| crystal | system | theory | remark | mean reaction energy (from zero up to this coverage) [eV] |
|---|---|---|---|---|
| O/Ir(100) with 0.9 O atoms nm⁻² adsorbed on the originally clean surface | reaction 1/2 O2(g) → O(surface), A = 1.18 nm² per surface cell | rev-vdW-DF2//r²SCAN+rVV10 | r2SCAN+rVV10 missed its lab check | -2.06 |
| rearranged form of bare monoclinic ZrO2(001), after replacing 0.9 O per nm² by 2 F each | reaction O(surface) + 2 HF(g) → 2 F(surface) + H2O(g), 1.07 nm² cell | rev-vdW-DF2//r²SCAN+rVV10 | not checked against measurements; a rebuilt layer, which a real surface needn't reach | -2.82 |